Task: estimate the HSE06 result for Sr₃RhC₃N₃ (space group P6₃/m, no. 176).
Answer: calculated smallest direct band-gap energy E_g,dir 1.81 eV

Task: estimate the HSE06 result for SnHgTeO₆ (space group P3̄1c, no. 163).
Answer: calculated smallest direct band-gap energy E_g,dir 2.14 eV

Task: estimate the HSE06 result for As₂S₅ (arsenic pentasulfide) (space group Fdd2, no. 43).
Answer: calculated smallest direct band-gap energy E_g,dir 3.10 eV

Task: estimate the HSE06 result for PdSr₂O₃ (space group Immm, no. 71).
Answer: calculated smallest direct band-gap energy E_g,dir 2.29 eV and calculated band gap with SOC 2.04 eV

Q: What does HSE06 give for Cr₂F₅ (chromium(II,III) fluoride) (space group C2/c, no. 15)?
A: The calculated smallest direct band-gap energy E_g,dir is 2.61 eV.

Q: What does HSE06 give for VSeBr (space group I4̄m2, no. 119)?
A: The calculated smallest direct band-gap energy E_g,dir is 1.50 eV.

Task: estimate the HSE06+D3 result for BiAs₃Te₆ (space group R3m, no. 160).
Answer: calculated smallest direct band-gap energy E_g,dir 0.41 eV, mass per unit volume 7.25 g/cm³ and decomposition energy (negative if stable) 24 meV/atom

Q: What does r2SCANh give for YMoF6 (space group R-3)?
A: The calculated smallest direct band-gap energy E_g,dir is 4.29 eV, the mass per unit volume is 3.33 g/cm³ and the decomposition energy (negative if stable) is 53 meV/atom.